Computed values

| Crystal | Space group | Case | Functional | Remark | Specific surface energy [J m⁻²] |
|---|---|---|---|---|---|
| Cu20Ge3Si3 | R3m | (11-20) surface | DFT-r2SCAN | - | 1.10 |
| monoclinic Na4Ba3Ge2N6(100) surface | C2/m, #12 | - | DFT-r2SCAN | - | 0.60 |
| orthorhombic HfTiO (hafnium titanium oxide) | Cmmm, #65 | (010) slab | DFT-r2SCAN | - | 2.01 |
| trigonal Ga2Al4O9 (gallium aluminum oxide) | P-3c1, #165 | (01-12) slab | DFT-r2SCAN | - | 1.79 |
| monoclinic RbInAs4 (rubidium indium arsenide) | C2, #5 | (11-2) slab | r2SCAN+rVV10 | may be polar | 0.43 |
| monoclinic Th10Sn3O26 (thorium tin oxide) | P2/c, #13 | (100) slab | DFT-r2SCAN | - | 1.78 |
| RhIr3O8 | Cmmm | (310) surface | DFT-r2SCAN | - | 2.00 |
| tetragonal Rb2In2Sb2I(107) surface | I4/mmm, #139 | - | DFT-PBEsol | - | 0.18 |
| rhombohedral FeAl3O6 (iron aluminum oxide) | R3, #146 | (01-12) slab | r2SCAN+U | - | 1.74 |
| LaThRu2As2O2 | P4mm | (102) surface | DFT-r2SCAN | - | 1.29 |
| orthorhombic Ga2GeAs2(010) surface | Imm2, #44 | - | r2SCAN+rVV10 | - | 0.84 |
| monoclinic Au2SbAsTe2(110) surface | P21/c, #14 | - | r2SCAN+rVV10 | - | 0.40 |